Computed values

[HSE06 ΔSCF on r2SCAN+rVV10 geometries] pristine p(2×2)-reconstructed Si(100) with buckled dimers, N atom (in C2H6N; bonded to 2 C, and to Si of the surface) of reacted Ta(NMe2)5 (split into C6H18N3Ta (on Si) and 2 × C2H6N (on Si)), coverage 0.85 per nm² (remark: its lab check passed, but had no case like this; other products may be lower): N 1s XPS peak position on a binding-energy scale zeroed at the adsorbate-free surface's vacuum level and calibrated with one measured line = 403.40 eV
[scalar-relativistic r2SCAN] an isolated pair of neutral Cu and Ge atoms, lowest electronic state found, the interaction energy over the bare nuclei's repulsion (remark: not checked against measurements): Coulomb screening factor for atoms 2 Å apart = -0.000320
[PBEsol ΔSCF on r2SCAN+rVV10 geometries] bare monoclinic-phase HfO2 (-111) substrate, surface Hf atom (bonded to 7 O, and to O of the adsorbate; 1.5 Å below the adsorbate-free surface's top heavy atom) beside reacted H2O2 (split into HO2 (on Hf) and H (on O)), coverage 0.76 per nm² (remark: its lab check passed, but had no case like this; its calibration, in a metal, may not carry over; other products may be lower; less sure for a transition metal in a compound): Hf 4f7/2 XPS peak position on a binding-energy scale zeroed at the adsorbate-free surface's vacuum level and calibrated with one measured line = 21.39 eV
[ωB97M-V//ωB97X-D3(BJ)] gas-phase dissociative ionization e⁻ + HNEtMe → C2H5 + NHMe⁺ (rearranged) + 2 e⁻, parent molecule: ethylmethylamine: reaction threshold energy from thermochemistry at 0 K = 9.38 eV
[r2SCAN] F (interstitial) at the CSL interface between MoSi2(110) (tetragonal) and TaN(0001) (WC prototype, Ta-terminated), one solute atom per 0.71 nm², matched at 4:9 surface cells, rotated by 0.1°, TaN strained by 2.8% and 2.5% (remark: this method missed its lab check; an idealized interface, with no sites tried inside the TaN; the host has moments that may be an artifact; the conductor would break within itself first): solute-induced change in the work of separation per solute atom in the Rice-Wang model, solute on the MoSi2 side after fracture (negative = embrittling) = -2.25 eV, change in Griffith work of interfacial separation due to the solute, per unit area, solute on the MoSi2 free surface after cleavage = -0.51 J m-2
[r2SCAN+rVV10] MoO2Cl2-reacted AlN(0001) (N-H* → N-MoO2Cl*, HCl byproduct) with an initial termination of NH2 on 3/4 and NH3 on 1/4 of the top Al sites, H2 adsorbed, 1.00 nm² cell (remark: not checked against measurements; the polar slab has an unscreened field; the precursor's own reaction is doubtful; the reference surface relaxed to a lower form): molecular E_ads, negative for exothermic adsorption = -0.09 eV
[optB88-vdW//rev-vdW-DF2] reaction Ru(Me-amd)* + H* → Ru* + HMe-amd* on Ru(0001), HMe-amd: N,N'-dimethylacetamidine, Me-amd: N,N'-dimethylacetamidinate (remark: the same calculation in rev-vdW-DF2 missed its lab check; the saddle is only one stage's, and another may be higher; DFT didn't follow the whole path): activation energy relative to the separately adsorbed reactants = 1.20 eV
[LC-ωPBE-D3(BJ)/SMD//B3LYP-D4] aqueous-phase Si–C scission by HF in the Si(CH2SiH3)F2-CH2SiH3 cluster model of SiC or SiCO, 3 further explicit waters, etchant at 1 mol/L, associative path (remark: this method missed its lab check; the change with temperature is unreliable): log10 k (Eyring, per bond, k in s⁻¹, 80 °C, 1 M etchant) = -12.1
[r2SCAN ΔSCF on r2SCAN+rVV10 geometries] bare C54-TiSi2(001), C atom (bonded to 3 H and Si, and to Ti of the surface; one of 2 alike) of intact adsorbed SiMe3(NHSiMe3), coverage 0.64 per nm² (remark: not checked against measurements; the thin slab distorts; the surface is metastable, as it has a lower form; a bond of the surface opens): core-level C 1s binding-energy shift (relative to C bonded to 3 H and Si in gaseous SiMe3(NHSiMe3), after adding the adsorbate-free surface's work function) = -1.22 eV, initial-state part of the C 1s shift (relative to C bonded to 3 H and Si in gaseous SiMe3(NHSiMe3), after adding the adsorbate-free surface's work function) = 1.08 eV, final-state (screening) part of the C 1s shift (relative to C bonded to 3 H and Si in gaseous SiMe3(NHSiMe3), after adding the adsorbate-free surface's work function) = -2.30 eV
[PBE0-D3(BJ) on r2SCAN+rVV10 geometries] Si27C18O45H54 model of organosilicate glass (SiCOH) with a methyl-to-silicon ratio of 2:3, reaction Si-CH3 + H2S → Si-SH + CH4 of one molecule with one Si-CH3 bond, at one 1.85 Å bond picked as typical, with the attacked Si bonded to 3 O and 1 C, and the leaving C to 3 H and 1 Si at angles of 108°, 112° and 113° to the bond (remark: the glass is a bond-switching model): theoretical zone-center band gap of the bare supercell before adding the molecule = 7.91 eV, theoretical Γ-point band gap of the supercell in the pre-reaction complex = 6.75 eV, theoretical transition-state band gap at Γ = 5.74 eV, theoretical E_g (supercell, Γ, product state) = 6.73 eV
[RPBE//rev-vdW-DF2] breakdown of CH3OH already adsorbed on Al/Ir-terminated IrAl(110) into CH3* and OH* (remark: not checked against measurements): reaction energy with each species adsorbed separately = -0.31 eV
[LAK on r2SCAN geometries] a-InGaZnO (In:Ga:Zn = 1:3:2), Ga atom (bonded to 5 O at 1.83 to 2.14 Å), defect-free, quenched sample 7 (remark: such values missed their lab check; a learned potential made the glass): ⁷¹Ga NMR quadrupolar coupling parameter C_Q = 22.0 MHz
[LAK + Boltzmann transport] Al-terminated CsCl-type NiAl(100) roughened by a half-monolayer strip of its own atoms between two straight steps, steps about 14.3 Å apart, 82 Å² surface cell (remark: the same calculation in r2SCAN missed its lab check on pure metals): degree of diffuse electron scattering, 1 - p (0 when purely specular) = 0.508, Δρ·d per surface, thick-film limit, averaged over current directions = 5.73 μΩ cm nm, thick-film resistivity increase times thickness per surface for current along [010], parallel to the steps = 4.62 μΩ cm nm, per-surface coefficient of the 1/thickness term in thick-film resistivity along [001], across the steps = 6.83 μΩ cm nm
[ωB97M-V//r2SCAN+rVV10] amorphous TiO2 with 4.1 OH per nm², reaction [C2H3O2]* + HfCl4 → Cl* + [C2H3O2]HfCl3* at a full inhibitor layer of acetic acid (bound by AcOH + OH* → C2H3O2* + H2O; 4.1 per nm²), less one molecule per cell,, 1.46 nm² cell (remark: not checked against measurements; one patch of a glass that a learned potential made): E_TS relative to the separated reactants = -0.33 eV, activation energy from the adsorbed state = 0.92 eV, adsorbed-product state energy with respect to the isolated reactants = -1.44 eV
[rev-vdW-DF2] CH3CH2CH adsorbed on Rh(111) (remark: some starts fell apart, so it may be short-lived): q_ads (Bader) = -0.17 e, work-function difference between the surface with and without the adsorbate, one adsorbate per 1.01 nm² = -0.57 eV, harmonic ν_max of the adsorbate = 3019 cm^-1
[HSE06 ΔSCF on r2SCAN geometries] cubic gallium(III) arsenide, (As_Ga + V_Ga) complex, charge -1, atom: Ga with 4 As at 2.42 to 2.48 Å, 3.9 Å from the defect (remark: such values missed their lab check, which had only other elements; one k-point can split like atoms by about 0.3 eV): change in gallium 2p binding energy from its perfect-crystal value = -0.51 eV
[PBEsol] polar Pca2₁ ZrO2 containing Mg on 6.25% of cation sites together with compensating O-site vacancies on 3.12% of O sites, (001) film at 0% biaxial strain, one quasi-random Zr30Mg2O62 cell, single domain, axis 1 the long one and 3 along the polarization as counted from fluorite (remark: not checked against measurements): piezoelectric tensor element e33 = -0.38 C/m², piezoelectric tensor element e31 = 1.03 C/m², piezoelectric tensor element e32 = -1.31 C/m², piezoelectric tensor element e15 = 0.13 C/m², piezoelectric tensor element e24 = 1.08 C/m²
[ωB97M-V/SMD//B3LYP-D4] reaction Si(OH)2F-OH + F⁻ (Si–O cleavage, aq), 3 further explicit waters, etchant at 1 mol/L, associative path (remark: this method missed its lab check): electronic complexation energy (reactant complex minus separated reactants) = -70.0 kJ mol⁻¹, electronic energy of TS1 (Si–F bond formation) relative to the isolated reactants = -56.8 kJ mol⁻¹, ΔE_el(separated reactants → intermediate adduct) = -83.2 kJ mol⁻¹, ΔE(TS2, Si–O cleavage + H transfer) vs. separated reactants = -3.6 kJ mol⁻¹, ΔE_elec of the product complex vs. separated reactants = -83.4 kJ mol⁻¹
[HSE06-D3(BJ)//r2SCAN+rVV10] α-cristobalite SiO2(101) with 4.9 single silanols per nm², reaction Y-O-H* + HfCl4 → Y-O-HfCl3* + HCl (next cycle's ligand exchange; following O-H* + YCp3 → O-Y(C5H5)2* + CpH and then O-Y(C5H5)2* + H2O → O-Y(C5H5)(OH)* + CpH and then O-Y(C5H5)(OH)* + H2O → O-Y(OH)2* + CpH; the grafted Y is bonded to three O and one OH of the surface), 1.63 nm² cell (remark: r2SCAN+rVV10 missed its lab check on barriers; a surface group had already gained or lost an atom, unlike in the equation; no saddle was found; the starting fragment isn't quite the equation's): activation barrier relative to the adsorbed state = 1.95 eV
[HSE06] Al2O3 on Si(001), Si atom (bonded to 1 O at 1.68 Å and 3 Si at 2.37 to 2.46 Å; 1.4 Å from the defect's centre; 0.5 Å into the Si from the interface) at an O vacancy (charge 0; 0.2 Å into the amorphous Al2O3 from the interface) in a stack (remark: one small model of the interface; includes a wider rearrangement of the stack): silicon partial atomic charge (IAO scheme, ground state) = 0.53 e
[ωB97M-V/C-PCM//B3LYP-D4] the aqueous cleavage of the Si-O bond of Si(OH)3-OSi(OH)3 (a cluster model of SiO2) by water, 2 further explicit waters, in pure water, associative path (remark: this method missed its lab check; in ωB97M-V/SMD it lies below a neighboring minimum, so is no barrier from that side): relative Gibbs energy of TS1 (Si-O formation, 25 °C, separated reactants taken as zero) = 53.6 kJ mol⁻¹, G_rel of the 2nd TS (H transfer, 25 °C, reference: reactants at infinite separation) = 83.0 kJ mol⁻¹
[PBEsol on r2SCAN geometries] yttrium in place of an tungsten atom in amorphous WN, mean over sites (remark: not checked against measurements; a learned potential made the glass): ΔE_sub, reference: bulk Y, bulk W = -2.00 eV
[CCSD(T)//PBE0-D3(BJ)] gas-phase reaction Te(NiPr2)2 → Te(NiPr2) + NiPr2 (remark: not checked against measurements): enthalpy of bond dissociation at 298 K = 167.1 kJ mol⁻¹
[PBEsol on HSE06 geometries] zinc-blende boron nitride, (V_B + V_N) complex, charge +2, spin 1, about C3v symmetry, nucleus: B with 4 N at 1.53 to 1.58 Å, 1.53 Å from the atom with the most spin, mean of 3 alike (remark: the sign means little, as η is near 1): e²qQ/h for ¹¹B = 0.33 MHz
[r2SCAN] ruthenium aluminide [Pm-3m], in shear on (110) along [1-11], other stresses relaxed: Ru–Ru distance for the most elongated Ru–Ru neighbor pair under 17.5% shear strain = 3.255 Å
[r2SCAN with HSE06 band edges] monoclinic gallium(III) oxide, Si_O, on the 4i site with 3 Ga neighbours at a mean 1.87 Å (remark: the host's gap may be too narrow): transition level (+2/0) above E_v = 3.30 eV, transition level (+2/0) below E_c = 0.90 eV
[r2SCAN+rVV10//rev-vdW-DF2] an adlayer of atomic N on Ni(111), 0.85 nm² cell (remark: not checked against measurements; the surface itself rearranges): mean formation energy per adsorbate at 9.4 per nm², against N2(g) = -0.09 eV
[harmonic transition-state theory on RPBE//rev-vdW-DF2] loss of one Cl atom from adsorbed SiCl3OH to the surface, forming SiCl2OH* and Cl*, on Si-terminated Mo3Si(110) (remark: DFT didn't follow the whole path): lg(k_rev/s⁻¹) at 300 °C, site-normalised, unit coverages = 2.2, log10 of the reaction probability per gas-surface collision at 300 °C = -11.7
[optB88-vdW//r2SCAN+rVV10] clean W(110), reaction Mo(NMe2)4 → C8H23MoN4* + H* (by C-H scission; Mo(NMe2)4 = tetrakis(dimethylamido)molybdenum) at a full inhibitor layer of aniline (bound by aniline → C6H6N* + ½ H2; 2.0 per nm²), 1.48 nm² cell (remark: not checked against measurements; an unconfirmed saddle): E_TS relative to the separated reactants = -0.38 eV, activation energy from the adsorbed state = 0.69 eV, shift of the transition-state energy by the inhibitor, inhibited less uninhibited surface, each at its best site = 3.26 eV
[harmonic transition-state theory on rev-vdW-DF2] SiCH2CHCH2(ads) → CH2CHCH2(ads) + Si(ads) on Ni-terminated δ-Ni2Si(100) (axes b < a < c) (remark: this method missed its lab check on barriers): log10 of the forward rate constant in s⁻¹ at 200 °C = 3.4, log10 of the forward rate constant in s⁻¹ at 300 °C = 5.2, log10 of the forward rate constant in s⁻¹ at 400 °C = 6.4
[HSE06 (partly with r2SCAN force constants) + T-matrix and Boltzmann transport] beta-Si3N4 [P63/m], Se on N's site, 2c (on the threefold axis) N site, charge +1, no free-carrier scattering, 1e20 defects/cm³, averaged over directions (remark: the same calculation in r2SCAN missed its lab check on dopants that give free carriers; the defect's scattering is probably a little low; this method makes the pure crystal's conductivity far too high; a defect's relative effect may be much too large): lattice thermal conductivity reduction at 300 K = 58 %
[ωB97X-D3(BJ) (ωB97X-V for some structures)] WOCl4 + SiH2Cl2 → WO(SiHCl2)Cl3 + HCl (silylation, gas phase): ΔS‡(298 K, 1 bar) relative to separated reactants on the singlet surface = -159.0 J/(mol K), ZPE correction to the singlet barrier height measured from the isolated reactants = -5.7 kJ mol⁻¹